{"formula": "zircon-type ZrSiO4", "case": "substitutional Li impurity at the Zr site", "xc": "DD-RSH-CAM", "trap level E_t − E_v (+2/+3) [eV]": 0.53, "trap depth E_c − E_t (+2/+3) [eV]": 7.46, "trap level E_t − E_v (+1/+2) [eV]": 1.44, "trap depth E_c − E_t (+1/+2) [eV]": 6.55, "trap level E_t − E_v (-1/+1) [eV]": 2.19, "trap depth E_c − E_t (-1/+1) [eV]": 5.80}
{"formula": "Al4Sb3As", "sg": "#215", "case": "substitutional K impurity at the Al site, an ordered alloy", "xc": "HSE06", "remark": "spin-orbit coupling matters here, and is left out", "trap level E_t − E_v (-2/-1) [eV]": 0.80, "trap depth E_c − E_t (-2/-1) [eV]": 0.62}
{"formula": "rhombohedral LiNbO3", "sg": "#161", "case": "substitutional Ag impurity at the Li site", "xc": "r²SCAN with HSE06 band edges", "remark": "less sure for a partly filled d or f shell; a charge may not be stable; the host's gap is unsure", "trap level E_t − E_v (0/+1) [eV]": 1.98, "trap depth E_c − E_t (0/+1) [eV]": 3.05}
{"formula": "luzonite-type Ga3AlAs4", "case": "interstitial Pt, an ordered alloy", "xc": "r²SCAN with HSE06 band edges", "remark": "a lower state may be missing; spin-orbit coupling matters here, and is left out; less sure for a partly filled d or f shell", "trap level E_t − E_v (0/+1) [eV]": 0.24, "trap depth E_c − E_t (0/+1) [eV]": 1.43}
{"formula": "InGaZnO4", "sg": "#10", "case": "complex of a substitutional Li impurity at the Zn site and a substitutional Sn impurity at the In site, with its cations ordered, on the In site with 6 O neighbours at a mean 2.19 Å, net spin 2 μB at charge +2 and 1 μB at charge +1", "xc": "HSE06", "remark": "the pair isn't bound at some charges; one charge would lose its carrier to a band", "trap level E_t − E_v (+1/+2) [eV]": -0.04, "trap depth E_c − E_t (+1/+2) [eV]": 3.06}
{"formula": "GaAl7N8", "sg": "#8", "case": "interstitial Cr, an ordered alloy", "xc": "HSE06", "remark": "a lower state may be missing; less sure for a partly filled d or f shell; a charge may not be stable; the host's gap may be too narrow; this method missed its lab check", "trap level E_t − E_v (-2/-1) [eV]": 5.22, "trap depth E_c − E_t (-2/-1) [eV]": 0.01}
{"formula": "GaAl3P4", "sg": "#215", "case": "substitutional Pt impurity at the Ga site, an ordered alloy", "xc": "DD-RSH-CAM", "remark": "spin-orbit coupling matters here, and is left out; less sure for a partly filled d or f shell; a charge may not be stable", "trap level E_t − E_v (+1/+2) [eV]": 0.08, "trap depth E_c − E_t (+1/+2) [eV]": 2.39}
{"formula": "silicon ad-atom on a free-standing WSi2N4 sheet one layer thick", "xc": "r²SCAN+rVV10", "remark": "such values missed their lab check", "trap level E_t − E_v (0/+1) [eV]": 0.11, "trap depth E_c − E_t (0/+1) [eV]": 2.14, "ε(+1/0) − E_vac [eV]": -5.11, "trap level E_t − E_v (-1/0) [eV]": 1.86, "trap depth E_c − E_t (-1/0) [eV]": 0.38, "ε(0/-1) − E_vac [eV]": -3.36}